Calculated properties

When molybdenum (Im-3m) (under (110)[1-10] shear, all other stress components relaxed) is calculated with DFT (r2SCAN), the separation of the neighboring molybdenum atoms pulled apart most when sheared to 0% strain is 3.151 angstrom, the separation of the neighboring molybdenum atoms pulled apart most when sheared to 1.4% strain is 3.174 angstrom, the separation of the neighboring molybdenum atoms pulled apart most when sheared to 3.5% strain is 3.208 angstrom, the separation of the neighboring molybdenum atoms pulled apart most when sheared to 7% strain is 3.268 angstrom, the separation of the neighboring molybdenum atoms pulled apart most when sheared to 10.5% strain is 3.329 angstrom and the separation of the neighboring molybdenum atoms pulled apart most when sheared to 14% strain is 3.392 angstrom.